DFT results

At the r²SCAN level, Mg on Sc's site next to Zr on Sc's site in cubic Sc2O3 (Ia-3) (charge 0, on the Sc site with 6 O at 2.12 Å and the Sc site with 6 O at 2.08 to 2.16 Å) (remark: such values missed their lab check, which had only other elements) shows a ΔEB(Sc 2p) w.r.t. perfect bulk (initial-state approx., 1 atom, 2.8 Å from defect center) of -0.02 eV, an initial-state Sc 2p BE shift vs. the perfect crystal (avg. of 2 atoms, 4.2 Å from defect center) of -0.13 eV and a ΔEB(Sc 2p) w.r.t. perfect bulk (initial-state approx., 1 atom, 4.8 Å from defect center) of -0.14 eV.